Simulation summary

* spinel MgIn2O4: r2SCAN density 5.91 g/cm³, energy above competing phases 41 meV/atom, cohesive energy 4.67 eV/atom
* SrLu2O4 [Pnma, no. 62], site: Sr: an estimate of Ce³⁺'s light (r2SCAN+U ΔSCF and a learned potential's force constants) estimated Stokes shift of Ce³⁺ 0.26 eV, estimated width of each of Ce³⁺'s two emission bands at 300 K 200 meV